magnesium sulfide (MgS) [R3m, #160] / r²SCAN+D3(BJ) (remark: doubtful: it includes the strain energy of another functional's geometry) / total-energy difference E − E_P42/mnm: -31.93 meV per atom